r²SCAN run on Au3Ca/a-ZrO2 stack (remark: a learned potential made the glass; this method failed a lab check: effective work function on HfO₂) finished: effective gate work function φ_m,eff = 3.83 eV